Simulation summary

Sr3RhGa3 in C2/m
functional: r2SCAN
nearest neighbours (Rh–Ga): 2.49 Å
nearest neighbours (Ga–Ga): 2.65 Å
nearest neighbours (Sr–Ga): 3.16 Å
nearest neighbours (Sr–Rh): 3.28 Å

Ac2AlN3 in Cmce
functional: r2SCAN
nearest neighbours (Al–N): 1.85 Å
nearest neighbours (Ac–N): 2.56 Å

AgGa2Al in P3m1
functional: r2SCAN
nearest neighbours (Ag–Ga): 2.64 Å
nearest neighbours (Ga–Al): 2.81 Å

Cs2InSn2Br7 in I4/mmm
functional: r²SCAN+rVV10
nearest neighbours (Sn–Br): 2.87 Å
nearest neighbours (Cs–Br): 3.54 Å
nearest neighbours (In–Br): 3.89 Å

Ba2GeN2 in Cmce
functional: r2SCAN
nearest neighbours (Ge–N): 1.85 Å
nearest neighbours (Ba–N): 2.71 Å

Mg3Pd2Al9 in Immm
functional: r2SCAN
nearest neighbours (Pd–Al): 2.59 Å
nearest neighbours (Al–Al): 2.61 Å
nearest neighbours (Mg–Pd): 2.90 Å
nearest neighbours (Mg–Al): 2.93 Å

CsBeAs in C2/m
functional: r²SCAN+rVV10
nearest neighbours (Be–As): 2.22 Å
nearest neighbours (Cs–Be): 3.50 Å

C12H8Cl2CuN4 in P2_1/c
functional: r²SCAN+rVV10
nearest neighbours (C–H): 1.08 Å
nearest neighbours (C–N): 1.16 Å
nearest neighbours (C–C): 1.39 Å
nearest neighbours (Cu–N): 2.00 Å
nearest neighbours (Cu–Cl): 2.29 Å

Nb2NiS5 in Cmcm
functional: r²SCAN+rVV10
nearest neighbours (Ni–S): 2.19 Å
nearest neighbours (Nb–S): 2.43 Å

KCrBrCl2 in P4/mmm
functional: r²SCAN+U+rVV10
nearest neighbours (Cr–Cl): 2.45 Å
nearest neighbours (Cr–Br): 2.64 Å
nearest neighbours (K–Br): 3.46 Å

CsAlP2TeS6 in C2
functional: r²SCAN+rVV10
nearest neighbours (P–S): 2.03 Å
nearest neighbours (Al–S): 2.43 Å
nearest neighbours (P–Te): 2.50 Å
nearest neighbours (Cs–S): 3.64 Å

V2Rh5Ir in Amm2
functional: r2SCAN
nearest neighbours (V–Ir): 2.64 Å
nearest neighbours (V–Rh): 2.64 Å